Calculated properties

[rev-vdW-DF2] transition state for diffusion of O into the Ni-terminated δ-Ni2Si(100) surface, axes b < a < c, the most weakly bound atom of an adsorbed layer of 9.6 O atoms/nm² (5 per cell), with the others left on the surface, between its most stable site on the surface and that up to 2.15 Å deep (remark: magnetic, but relaxed without spin; the highest saddle may be that of a move along the surface; the saddle leads to a state with another adatom moved): O vibrational frequency (lower of two transverse modes, frozen lattice) = 328 cm-1, O local vibrational mode (LVM) frequency, higher of two normal to the migration path, host frozen = 615 cm-1